Simulation summary

We ran GGA-PBEsol on ScNiBi (space group F-43m) (lattice fixed to that of ScNiSb) and found that its mean distance to the closest neighbouring atom is 2.613 Å and its avg. NN distance at the Bi site (4 neighbors) is 2.613 Å.
When ordered Ba0.5Ca0.5NbO3 (space group P4/mmm) (applied [001]–[110] shear of +3.6%) is calculated with r²SCAN, the mean distance to the closest neighbouring atom is 2.168 Å, the distance from oxygen to the closest atom in its first coordination shell is 1.972 Å and the longest O bond length in the first coordination shell is 2.066 Å.
When Cs4LiAgV2O8 (space group Cm) (uniaxially strained by +3% along [100], zero transverse strain) is calculated with GGA-PBEsol, the mean distance to the closest neighbouring atom is 2.091 Å, the distance from lithium to the closest atom in its first coordination shell is 1.943 Å and the longest Li bond length in the first coordination shell is 2.061 Å.
When Cr5B2Si (space group I4/mcm) (lattice fixed to that of V5B2Si) is calculated with r²SCAN, the mean distance to the closest neighbouring atom is 2.172 Å and the mean distance between the Cr site and its first-shell neighbors is 2.372 Å.
We ran GGA-PBE on TaGeSi (space group I4mm) (under biaxial strain of +1.5% in the (001) plane, other dimensions fixed) and found that its mean distance to the closest neighbouring atom is 2.750 Å, its distance from tantalum to the closest atom in its first coordination shell is 2.748 Å and its longest Ta bond length in the first coordination shell is 2.850 Å.
When Pd4Sn2Si3 (space group Amm2) (lattice fixed to that of Pd4Ge2Si3) is calculated with r²SCAN, the mean distance to the closest neighbouring atom is 2.427 Å and the avg. NN distance at the Sn site (11 neighbors) is 2.917 Å.
When half-Heusler niobium iron antimonide (applied [001]–[110] shear of +2.25%) is calculated with r²SCAN, the mean distance to the closest neighbouring atom is 2.537 Å, the distance from niobium to the closest atom in its first coordination shell is 2.530 Å and the longest Nb bond length in the first coordination shell is 2.600 Å.
When YSiGeNbS8 (space group I-4m2) (under biaxial strain of -3% in the (001) plane, other dimensions fixed) is calculated with DFT-LDA, the mean distance to the closest neighbouring atom is 2.203 Å, the distance from niobium to the closest atom in its first coordination shell is 2.467 Å and the longest Nb bond length in the first coordination shell is 2.584 Å.
We ran rev-vdW-DF2 on hexagonal GST225 (space group P-3m1) (uniaxially strained by +2% along [1-100], zero transverse strain) and found that its mean distance to the closest neighbouring atom is 3.008 Å, its distance from germanium to the closest atom in its first coordination shell is 2.994 Å and its longest Ge bond length in the first coordination shell is 3.041 Å.
When Ru2RhCo (space group P2/m) (applied [100]–[010] shear of +1.12%) is calculated with DFT-LDA, the mean distance to the closest neighbouring atom is 2.578 Å, the distance from rhodium to the closest atom in its first coordination shell is 2.578 Å and the longest Rh bond length in the first coordination shell is 2.607 Å.
When Ga3AsSb2 (space group Imm2) (+5.4% shear strain between [010] and [001]) is calculated with r²SCAN, the mean distance to the closest neighbouring atom is 2.520 Å, the distance from gallium to the closest atom in its first coordination shell is 2.437 Å and the longest Ga bond length in the first coordination shell is 2.687 Å.
We ran r2SCAN+D3(BJ) on ordered MoS0.25Se1.75 (space group Pm) (under biaxial strain of +3% in the (001) plane, other dimensions fixed) and found that its mean distance to the closest neighbouring atom is 2.518 Å, its distance from sulfur to the closest atom in its first coordination shell is 2.427 Å and its longest S bond length in the first coordination shell is 2.439 Å.
We ran GGA-PBEsol on brannerite-type cadmium metavanadate (under biaxial strain of +3% in the (010) plane, other dimensions fixed) and found that its mean distance to the closest neighbouring atom is 1.784 Å, its distance from vanadium to the closest atom in its first coordination shell is 1.667 Å and its longest V bond length in the first coordination shell is 1.863 Å.
We ran GGA-PBEsol on PbGeTi2O6 (space group P4/mmm) (lattice fixed to that of PbSnTi2O6) and found that its mean distance to the closest neighbouring atom is 2.102 Å and its avg. NN distance at the Ge site (12 neighbors) is 2.732 Å.
We ran rev-vdW-DF2 on germanium(II) fluoride (space group P2_12_12_1) (under biaxial strain of +1% in the (100) plane, other dimensions fixed) and found that its mean distance to the closest neighbouring atom is 1.905 Å, its distance from fluorine to the closest atom in its first coordination shell is 1.898 Å and its longest F bond length in the first coordination shell is 1.918 Å.
We ran GGA-PBEsol on ordered Al0.25In0.75P (space group P-43m) (uniaxially strained by +2% along [110], zero transverse strain) and found that its mean distance to the closest neighbouring atom is 2.458 Å, its distance from indium to the closest atom in its first coordination shell is 2.548 Å and its longest In bond length in the first coordination shell is 2.562 Å.
We ran GGA-PBE on a 2D sheet of molybdenum dioxydibromide (biaxial strain ε∥ = +1%) and found that its mean distance to the closest neighbouring atom is 2.029 Å, its distance between the outermost atomic planes is 4.816 Å and its distance from molybdenum to the closest atom in its first coordination shell is 1.731 Å.
When Ru5Co3Al8 (space group Pmmm) (+1.12% shear strain between [010] and [001]) is calculated with GGA-PBEsol, the mean distance to the closest neighbouring atom is 2.508 Å, the distance from ruthenium to the closest atom in its first coordination shell is 2.534 Å and the longest Ru bond length in the first coordination shell is 2.961 Å.
We ran GGA-PBE on monteponite (cadmium monoxide) (uniaxially strained by +1.6% along [110], zero transverse strain) and found that its mean distance to the closest neighbouring atom is 2.391 Å, its distance from oxygen to the closest atom in its first coordination shell is 2.391 Å and its longest O bond length in the first coordination shell is 2.411 Å.
We ran GGA-PBEsol on ZrV3N4 (space group Pm-3m) (on the lattice of Hf3ZrN4) and found that its mean distance to the closest neighbouring atom is 2.257 Å and its avg. NN distance at the V site (6 neighbors) is 2.257 Å.
We ran GGA-PBEsol on ScNiO3 (space group P4mm) (lattice fixed to that of ScFeO3) and found that its mean distance to the closest neighbouring atom is 1.942 Å and its avg. NN distance at the Ni site (5 neighbors) is 1.888 Å.
When orthorhombic Ni3Sn2 (under biaxial strain of +2% in the (001) plane, other dimensions fixed) is calculated with GGA-PBEsol, the mean distance to the closest neighbouring atom is 2.539 Å, the distance from nickel to the closest atom in its first coordination shell is 2.498 Å and the longest Ni bond length in the first coordination shell is 2.886 Å.
When MgZnO2 (space group P3m1) (+1.5% uniaxial strain along [0001], other dimensions held) is calculated with GGA-PBEsol, the mean distance to the closest neighbouring atom is 1.982 Å, the distance from magnesium to the closest atom in its first coordination shell is 1.971 Å and the longest Mg bond length in the first coordination shell is 2.001 Å.
We ran rev-vdW-DF2 on boron nitride (space group P-6m2) (under biaxial strain of +2% in the (0001) plane, other dimensions fixed) and found that its mean distance to the closest neighbouring atom is 1.479 Å, its distance from boron to the closest atom in its first coordination shell is 1.479 Å and its longest B bond length in the first coordination shell is 1.479 Å.